DFT results

NiRu2Al3 (P4/mmm)
functional: DFT-r2SCAN
absorption of a small sphere in water (400 to 700 nm): 22 μm²/μm³
absorption of a small sphere in water (700 to 1350 nm): 7.8 μm²/μm³

Y2PdZn (P21/m)
functional: DFT-r2SCAN
absorption of a small sphere in water (400 to 700 nm): 29 μm²/μm³
absorption of a small sphere in water (700 to 1350 nm): 5.2 μm²/μm³

Ba4Sb3 (I-43d)
functional: r2SCAN+rVV10
absorption of a small sphere in water (400 to 700 nm): 12 μm²/μm³
absorption of a small sphere in water (700 to 1350 nm): 6.6 μm²/μm³

Zr5Sb3S (P63/mcm)
functional: DFT-r2SCAN
absorption of a small sphere in water (400 to 700 nm): 18 μm²/μm³
absorption of a small sphere in water (700 to 1350 nm): 4.4 μm²/μm³

Y4PdAu3 (Pmm2)
functional: DFT-r2SCAN
absorption of a small sphere in water (400 to 700 nm): 29 μm²/μm³
absorption of a small sphere in water (700 to 1350 nm): 5.5 μm²/μm³

americium(III) oxybromide (P4/nmm)
functional: DFT-r2SCAN
absorption of a small sphere in water (400 to 700 nm): 1.2 μm²/μm³
absorption of a small sphere in water (700 to 1350 nm): 3.2 μm²/μm³

La3CTe2 (C2/c)
functional: r2SCAN+rVV10
absorption of a small sphere in water (400 to 700 nm): 10 μm²/μm³
absorption of a small sphere in water (700 to 1350 nm): 5.1 μm²/μm³

Ni2ZnAl2 (P4/mbm)
functional: DFT-r2SCAN
absorption of a small sphere in water (400 to 700 nm): 15 μm²/μm³
absorption of a small sphere in water (700 to 1350 nm): 4.8 μm²/μm³

FeCoIr2Be2Si2 (P-4m2)
functional: DFT-r2SCAN
absorption of a small sphere in water (400 to 700 nm): 13 μm²/μm³
absorption of a small sphere in water (700 to 1350 nm): 7.5 μm²/μm³

ZrTi2Ni (Cmcm)
functional: DFT-r2SCAN
absorption of a small sphere in water (400 to 700 nm): 12 μm²/μm³
absorption of a small sphere in water (700 to 1350 nm): 3.7 μm²/μm³

Fe2AlSi (P4/mmm)
functional: DFT-r2SCAN
absorption of a small sphere in water (400 to 700 nm): 15 μm²/μm³
absorption of a small sphere in water (700 to 1350 nm): 9.6 μm²/μm³

Sc4NiC2Bi (P-6m2)
functional: DFT-r2SCAN
absorption of a small sphere in water (400 to 700 nm): 14 μm²/μm³
absorption of a small sphere in water (700 to 1350 nm): 6.3 μm²/μm³

TbB2C2 (P4/mbm)
functional: DFT-r2SCAN
absorption of a small sphere in water (400 to 700 nm): 24 μm²/μm³
absorption of a small sphere in water (700 to 1350 nm): 15 μm²/μm³

cubic Laves phase LaRh2
functional: DFT-r2SCAN
absorption of a small sphere in water (400 to 700 nm): 13 μm²/μm³
absorption of a small sphere in water (700 to 1350 nm): 3.1 μm²/μm³

Ti2Ta3B6 (Cmmm)
functional: DFT-r2SCAN
absorption of a small sphere in water (400 to 700 nm): 13 μm²/μm³
absorption of a small sphere in water (700 to 1350 nm): 4.4 μm²/μm³

GeTe (R-3m)
functional: r2SCAN+rVV10
absorption of a small sphere in water (400 to 700 nm): 6.2 μm²/μm³
absorption of a small sphere in water (700 to 1350 nm): 2.1 μm²/μm³

Ta5Nb4Pt (P4/mmm)
functional: DFT-r2SCAN
absorption of a small sphere in water (400 to 700 nm): 16 μm²/μm³
absorption of a small sphere in water (700 to 1350 nm): 3.5 μm²/μm³

Y4Ni3Au (Pmm2)
functional: DFT-r2SCAN
absorption of a small sphere in water (400 to 700 nm): 20 μm²/μm³
absorption of a small sphere in water (700 to 1350 nm): 5.5 μm²/μm³

Y4BCl5 (C2/m)
functional: r2SCAN+rVV10
absorption of a small sphere in water (400 to 700 nm): 18 μm²/μm³
absorption of a small sphere in water (700 to 1350 nm): 11 μm²/μm³

Sc4HfGa5 (P4/mmm)
functional: DFT-r2SCAN
absorption of a small sphere in water (400 to 700 nm): 13 μm²/μm³
absorption of a small sphere in water (700 to 1350 nm): 6.8 μm²/μm³

DyAu2Al2 (P4/nmm)
functional: DFT-r2SCAN
absorption of a small sphere in water (400 to 700 nm): 24 μm²/μm³
absorption of a small sphere in water (700 to 1350 nm): 5.4 μm²/μm³

SrAu3Ge (I4mm)
functional: DFT-r2SCAN
absorption of a small sphere in water (400 to 700 nm): 22 μm²/μm³
absorption of a small sphere in water (700 to 1350 nm): 5.6 μm²/μm³

Sc2AgSn4 (I4/mmm)
functional: DFT-r2SCAN
absorption of a small sphere in water (400 to 700 nm): 15 μm²/μm³
absorption of a small sphere in water (700 to 1350 nm): 4.4 μm²/μm³

LaIn2 (P6/mmm)
functional: DFT-r2SCAN
absorption of a small sphere in water (400 to 700 nm): 17 μm²/μm³
absorption of a small sphere in water (700 to 1350 nm): 4.5 μm²/μm³

ZrMn2Ga5 (I4/mmm)
functional: DFT-r2SCAN
absorption of a small sphere in water (400 to 700 nm): 11 μm²/μm³
absorption of a small sphere in water (700 to 1350 nm): 4.0 μm²/μm³

NdSb (P4/mmm)
functional: r2SCAN+rVV10
absorption of a small sphere in water (400 to 700 nm): 11 μm²/μm³
absorption of a small sphere in water (700 to 1350 nm): 4.0 μm²/μm³

Ta2NiB2 (P4/mbm)
functional: DFT-r2SCAN
absorption of a small sphere in water (400 to 700 nm): 11 μm²/μm³
absorption of a small sphere in water (700 to 1350 nm): 5.9 μm²/μm³

Ag5Br4Cl2 (C2/m)
functional: r2SCAN+rVV10
absorption of a small sphere in water (400 to 700 nm): 1.8 μm²/μm³
absorption of a small sphere in water (700 to 1350 nm): 7.6 μm²/μm³

LiPrSn (P63mc)
functional: DFT-r2SCAN
absorption of a small sphere in water (400 to 700 nm): 18 μm²/μm³
absorption of a small sphere in water (700 to 1350 nm): 5.4 μm²/μm³

MgIrPdIn (F-43m)
functional: DFT-r2SCAN
absorption of a small sphere in water (400 to 700 nm): 25 μm²/μm³
absorption of a small sphere in water (700 to 1350 nm): 5.7 μm²/μm³

SrPtBi2 (Cmcm)
functional: r2SCAN+rVV10
absorption of a small sphere in water (400 to 700 nm): 20 μm²/μm³
absorption of a small sphere in water (700 to 1350 nm): 7.0 μm²/μm³

Mg2RhAl4Ge2 (I4/mmm)
functional: DFT-r2SCAN
absorption of a small sphere in water (400 to 700 nm): 6.3 μm²/μm³
absorption of a small sphere in water (700 to 1350 nm): 3.6 μm²/μm³